Calculated properties

Crystal	Symmetry	Case	Theory	Remark	Energy of the A-step island minus the B-step island's [meV]	Energy of the A-step island minus the B-step island's (per atomic spacing of perimeter) [meV]
Ti	P6_3/mmc	2D triangular Ti clusters (N = 15 atoms) adsorbed on the (0001) facet, unreconstructed, monolayer-high, unfaulted stacking, 6×6 supercell, one with A-type edges (square microfacets) and the other with B-type edges (triangular microfacets)	PBEsol	not checked against measurements; includes the corners and the periodic images	13.0	0.8